First-principles data

Crystal & Space group & System & Functional & Remark & Result \\
\hline
zircon-type HfSiO4 & - & antimony on the hafnium site (Sb(Hf)), charge 0, spin 1/2, about D2d symmetry, nucleus: Si with 4 O at 1.62 to 1.63 Å, 3.63 Å from the atom with the most spin, mean of 4 alike & hybrid DFT (HSE06) & this charge is never the stable one & net spin on the atom (in its Voronoi cell) 0.005 electrons; net s spin on the atom (in its PAW sphere) 0.002 electrons; net p spin on the atom (in its PAW sphere) 0.003 electrons; net d spin on the atom (in its PAW sphere) 0.002 electrons \\
Si-I & - & complex of gold on a lattice site and bismuth on a lattice site (Au(Si)–Bi(Si)), charge -1, spin 1/2, about C1 symmetry, nucleus: Si with 4 Si at 2.36 to 2.37 Å, 5.93 Å from the atom with the most spin & DD-PBE0 on HSE06 geometries & - & net spin on the atom (in its Voronoi cell) 0.038 electrons \\
zinc-blende Si0.5Ge0.5 & - & cobalt on the silicon site (Co(Si)), an ordered alloy, charge -1, spin 1, about Cs symmetry, nucleus: Si with 4 Ge at 2.41 to 2.42 Å, 3.9 Å from the atom with the most spin, mean of 2 alike & hybrid DFT (HSE06) & - & net spin on the atom (in its Voronoi cell) -0.014 electrons; net s spin on the atom (in its PAW sphere) 0.001 electrons; net p spin on the atom (in its PAW sphere) -0.004 electrons; net d spin on the atom (in its PAW sphere) -0.001 electrons \\
monoclinic HfO2 & P21/c & Nb on Hf's site next to Si on Hf's site, charge -1, spin 1, about C1 symmetry, nucleus: Hf with 7 O at 2.04 to 2.27 Å, 3.3 Å from the atom with the most spin & r²SCAN on HSE06 geometries & - & net spin on the atom (in its Voronoi cell) 0.005 electrons \\
cubic Y2O3 & Ia-3, cubic & complex of aluminum on the yttrium site and zirconium on the yttrium site (Al(Y)–Zr(Y)), charge 0, spin 1/2, on the Y site with 6 O at a mean 2.28 Å and the Y site with 6 O at a mean 2.28 Å, about C1 symmetry, nucleus: Zr with 6 O at 2.01 to 2.23 Å, part of the defect, 6.01 Å from the atom with the most spin & hybrid DFT (HSE06) & - & net spin on the atom (in its Voronoi cell) 0.000 electrons \\
β-Si3N4 & P63/m & vanadium (V, which isn't a vacancy) on Si's site, charge -1, spin 1, about Cs symmetry, nucleus: Si with 4 N at 1.67 to 1.75 Å, 2.96 Å from the atom with the most spin, mean of 2 alike & PBEsol on HSE06 geometries & - & net spin on the atom (in its Voronoi cell) 0.013 electrons \\
wurtzite AlN & P63mc, hexagonal & complex of hafnium on the aluminum site and yttrium on the aluminum site (Hf(Al)–Y(Al)), charge -1, spin 1, about Cs symmetry, nucleus: Al with 4 N at 1.82 to 1.90 Å, 5.47 Å from the atom with the most spin, mean of 2 alike & r²SCAN on HSE06 geometries & - & net spin on the atom (in its Voronoi cell) 0.008 electrons \\
4H-SiC & - & iridium on the silicon site (Ir(Si)), 4H polytype, charge 0, spin 1/2, on the hexagonal site of Si, about Cs symmetry, nucleus: C with 3 Si at 1.84 to 1.86 Å and 1 Ir at 2.05 Å, 2.05 Å from the atom with the most spin & r²SCAN on HSE06 geometries & - & net spin on the atom (in its Voronoi cell) 0.141 electrons \\
alpha-quartz SiO2 & P3221, trigonal & complex of hafnium on the silicon site and magnesium on the silicon site (Hf(Si)–Mg(Si)), charge -1, spin 1/2, about C1 symmetry, nucleus: Hf with 5 O at 1.92 to 2.39 Å, part of the defect, 2.01 Å from the atom with the most spin & DD-PBE0 on HSE06 geometries & HSE06, which gave the structure, may spread the hole too far & net spin on the atom (in its Voronoi cell) -0.003 electrons \\
ZB GaAs & - & chromium on the gallium site (Cr(Ga)), charge 0, spin 3/2, about C3v symmetry, nucleus: As with 4 Ga at 2.45 Å, 6.25 Å from the atom with the most spin, mean of 3 alike & r²SCAN on HSE06 geometries & - & net spin on the atom (in its Voronoi cell) 0.001 electrons \\
Ge-I & - & complex of silicon on a lattice site and a hydrogen interstitial defect (Si(Ge)–H(i)), at the measured lattice, charge 0, spin 1/2, about C3v symmetry, nucleus: Ge with 4 Ge at 2.44 to 2.45 Å, 8.41 Å from the atom with the most spin, mean of 3 alike & PBEsol on HSE06 geometries & this charge is never the stable one; probably depends on the cell's size & net spin on the atom (in its Voronoi cell) 0.008 electrons \\
A-type La2O3 & - & zirconium on the lanthanum site (Zr(La)), charge 0, spin 1/2, about Cs symmetry, nucleus: Zr with 5 O at 2.06 to 2.17 Å, part of the defect and with the most spin & r²SCAN on HSE06 geometries & this charge is never the stable one & net spin on the atom (in its Voronoi cell) 0.294 electrons \\